{"formula": "sodium copper zirconium sulfide (Na2Cu2ZrS4)", "sg": "C2/m, monoclinic", "xc": "AM05", "remark": "doubtful: it includes the strain energy of another functional's geometry", "heat of formation [eV/atom]": -1.0}